Computed values

| compound | theory | Eckart tunneling coefficient of the highest-lying transition state at 100 °C | Eckart tunneling coefficient of the highest-lying transition state at 200 °C | Eckart tunneling coefficient of the highest-lying transition state at 300 °C | Eckart tunneling coefficient of the highest-lying transition state at 400 °C |
|---|---|---|---|---|---|
| gas-phase proton-transfer reaction HfI4 + PH3 → Hf(PH2)I3 + HI | ωB97M-V//ωB97X-D3(BJ) | 1.2 | 1.1 | 1.1 | 1.1 |
| the gas-phase abstraction Pt(MeCp)(CH3)3 + CF3 → Pt(cyclo[C(CH2)CHCHCHCH])(CH3)3 + CHF3 | ωB97M-V//ωB97X-D3(BJ) | 6.1 | 3.1 | 2.2 | 1.8 |